Computed values

| crystal | symmetry | case | method | remark | engineering tensile strain at the peak stress [%] |
|---|---|---|---|---|---|
| VSi2 | P6222 | C40 structure, in tension along [10-10], other stresses relaxed | r2SCAN | not checked against measurements | 15 |